Simulation summary

α-In₂Se₃-prototype In₂Te₃ bilayer (top layer fourfold side up, bottom layer fourfold side down) sliding from AbBcA BaCcB to AbBcA CbAaC (stacking written from the bottom layer up, anion sites capitalized) was studied in r²SCAN+rVV10 (remark: this method missed its lab check; a layer's own planes slip at some shifts, so it may keep its form only by symmetry), where its shear domain wall width (Frenkel-Kontorova model) equals 3.33 nm.
Within r²SCAN+rVV10, bilayer WSSe along the AbA BcB → AbA CaC sliding path (bottom layer S-W-Se, top layer Se-W-S, read upward) (under a normal load of 4 GPa, stacking sequence read from the bottom, uppercase = anion) (remark: this method missed its lab check) is found to have a shear domain wall width (Frenkel-Kontorova model) of 2.90 nm.
Within DFT-LDA, a parallel bilayer of WSi2N4 sliding from AbBcBbA BcCaCcB to AbBcBbA CaAbAaC stacking (under a vertical pressure of 1 GPa, sites lettered from the bottom, anions in capitals) (remark: the same calculation in r2SCAN+rVV10 missed its lab check) is found to have a shear domain wall width (Frenkel-Kontorova model) of 6.67 nm.